Simulation summary

According to r²SCAN, an O atom (bonded to 3 In and 1 Ga; 3.34 Å from the defect) at an O vacancy (charge +2; the missing O was bonded to 1 In, 2 Ga and 1 Zn; nearest metals Ga at 2.3 Å, In at 2.4 Å, Ga at 2.5 Å, Ga at 2.8 Å and Zn at 2.9 Å) in InGaZnO₄ (amorphous) (remark: not checked against measurements; a learned potential made the glass; without the cell's charged background, about 0.2 eV higher per unit of positive charge; with the core hole its sign may differ) has an initial-state O 1s binding-energy shift (relative to its element's mean in the defect-free film) of 0.09 eV and an initial-state O 1s binding-energy shift (relative to the same atom without the defect) of 0.26 eV.